Ca8Rh2Sn (#12) by DFT-r2SCAN => electronic density of states N(EF) with SO coupling 0.59 per eV per atom